With DD-r2SCAN, we obtain for a vacancy on the arsenic sublattice in zinc-blende GaAs (F-43m, #216) (total magnetization (μB): 0 for q = +3, 1 for q = +2) (remark: one charge is never the lowest (negative U); such values missed their lab check) an E(q = +3, Req of q = +2) − E(q = +3, Req of q = +3) of 0.42 eV, a Huang–Rhys S of the final charge state +3 after a vertical transition at the geometry of charge state +2 of 33, an effective phonon frequency ħΩ for charge state +3 in the +3/+2 configuration coordinate diagram of 12 meV, an E(q = +2, Req of q = +3) − E(q = +2, Req of q = +2) of 0.33 eV, a Huang–Rhys S of the final charge state +2 after a vertical transition at the geometry of charge state +3 of 28 and an effective phonon frequency ħΩ for charge state +2 in the +3/+2 configuration coordinate diagram of 11 meV.

With DFT (PBEsol), we obtain for the band of the O-H stretch of OH bonded to Si (9 modes per cell) on Si(111), with one OH on each top Si atom (1.2 nm² cell) (remark: an idealized termination) an intensity-weighted harmonic frequency ΣI_iω_i/ΣI_i of 3664 1/cm.

Calculations on the reaction O-H* + Ru(EtCp)2 → O-Ru(EtCp)* + EtCpH (Ru(EtCp)2 = bis(ethylcyclopentadienyl)ruthenium) at a full inhibitor layer of hexamethyldisilazane (bound by SiMe3(NHSiMe3) + H* → SiC3H9* + SiC3H11N; 2.8 per nm²) on OH-terminated amorphous SiO2 (4.1 OH nm⁻²) (cell footprint 1.45 nm², gas pressure set to 10 Pa) with transition-state theory on ωB97M-V//r2SCAN+rVV10 (remark: not checked against measurements; from a constrained structure, not a true saddle; one patch of a glass that a learned potential made; the final products' energy is unknown; the slab has a lower form; with estimated vibrations) yield a log10 of the site-normalized net reaction rate in s⁻¹ at 150 °C, with competing channels neglected of -64.8, a log10 of the site-normalized net reaction rate in s⁻¹ at 250 °C, with competing channels neglected of -53.0 and a log10 of the site-normalized net reaction rate in s⁻¹ at 350 °C, with competing channels neglected of -45.0.

With rev-vdW-DF2, we obtain for *Al(C2H5)2 + *RhCl3 → *Al(C2H5)2Cl + *RhCl2 on the mixed Al/Rh-terminated RhAl(110) surface (remark: this method missed its lab check; no saddle, as the path falls straight to the products; the top lies below the separated reactants or products) an energy of the highest point on the proposed path relative to the reactants adsorbed separately of -0.15 eV.

With LAK on r2SCAN geometries, we obtain for an O atom (bonded to 3 In and 1 Zn; 3.46 Å from the defect) at interstitial H (charge +1; as a hydroxyl; nearest metals Zn at 2.3 Å, In at 2.6 Å, In at 2.6 Å, Zn at 2.6 Å and In at 2.9 Å) in amorphous InZnO_x (In/Zn = 2/1) (remark: such values missed their lab check; a learned potential made the glass) a ¹⁷O NMR quadrupolar coupling parameter C_Q of 1.55 MHz.

Calculations on the activated complex for oxygen diffusion into the (100) face of rhodium (weakest-bound atom of a 10.4 atoms/nm² O adlayer (6 per supercell), between its preferred adsorption site and its preferred subsurface site in the top 2.15 Å, others still adsorbed) with rev-vdW-DF2 (remark: the layer reconstructs the surface, and other reconstructions may be lower) yield a h_O above the clean-surface top atomic plane of 0.27 Å, a shortest O–Rh distance of 1.90 Å, a distance from O to its nearest O neighbor in the adlayer of 2.52 Å and a QTAIM charge of O of -0.85 e.

Calculations on W((CH3)3CN) on the W(110) surface with optB88-vdW//rev-vdW-DF2 (remark: the same calculation in rev-vdW-DF2 missed its lab check; a bond is so stretched that an adsorbate may be little more than its pieces; a ligand is bound by another atom than usual) yield a formation energy relative to W(s), CH4(g), NH3(g) and H2(g) of 1.90 eV.

With r2SCAN + T-matrix and Boltzmann transport, we obtain for a sulfur atom occupying an arsenic lattice site in zinc-blende AlAs (defect charge +1, conc. 1E20 cm-3, temp. 300 K, relaxation-time approx., w/o free-carrier scattering) (remark: this method missed its lab check on dopants that give free carriers; the defect's scattering is probably a little low) a frequency below which phonons carry 50% of the heat of 2.0 THz and a phonon mean free path (MFP) at which cumulative κ reaches 50% of the total of 370 nm.